Calculated properties

Crystal, System, Functional, Remark, Result
β-Si3N4(0001) with a mixed termination of 6.0 NH2 nm⁻² and 6.0 NH nm⁻², "etch step (*N)2(*NH)SiF + HF(g) → (*N)2SiF2···*NH2 (HF adding across the Si-N back bond (to *NH); biaxially strained by -2%), 1.44 nm² cell", HSE06-D3(BJ)//r2SCAN+rVV10 with a CCSD(T) cluster correction, r2SCAN+rVV10 missed its lab check on barriers; a lower path may exist, reaction barrier measured from the adsorbed initial state 1.69 eV
OH-terminated α-cristobalite SiO2(101) with 4.9 OH nm⁻² as single silanols, "reaction Al-O-H* + AlMe3 → Al-O-AlMe2* + CH4 (next cycle's ligand exchange; following O-H* + AlMe3 → O-AlMe2* + CH4 and then O-AlMe2* + H2O → O-AlMe(OH)* + CH4 and then O-AlMe(OH)* + H2O → O-Al(OH)2* + CH4; the grafted Al is bonded to one O and one OH of the surface), 1.63 nm² cell", rev-vdW-DF2//r2SCAN+rVV10, r2SCAN+rVV10 missed its lab check on barriers; a barrierless path may exist; the reference surface relaxed to a lower form; the starting fragment isn't quite the equation's, ΔE‡ relative to the adsorbed reactants 0.33 eV; TS energy relative to isolated reactants -1.06 eV; E(TS) − E(adsorbed products) 0.57 eV
"Si(100)-(2×1), with one H on each dimer atom", "etch step (*Si)2(*SiH)Si• + HCl(g) → (*Si)2(*SiH)SiCl + H(g) (the dangling bond taking Cl from HCl), 1.18 nm² cell", rev-vdW-DF2//r2SCAN+rVV10, r2SCAN+rVV10 missed its lab check on barriers; semilocal DFT tends to lower or remove radicals' barriers, "reaction barrier measured from the adsorbed initial state 0.74 eV; TS energy relative to isolated reactants 0.49 eV; E(TS) − E(adsorbed products) 0.11 eV; maximum energy increase from any state to any later state along the reaction path, counting desorption 0.74 eV"
"H-Ge(100) surface (2×1, 1 H on each dimer atom)", "etch step (*Ge)2(*GeH)GeH + F2(g) → (*Ge)2(*GeH)GeF + HF(g) (F2 replacing H), 1.28 nm² cell", r2SCAN+rVV10, "this method missed its lab check on barriers; a lower path may exist; for an etchant aimed at that atom, though a free one may go elsewhere; no saddle was found", activation energy barrier with the start of the path taken as zero 0.00 eV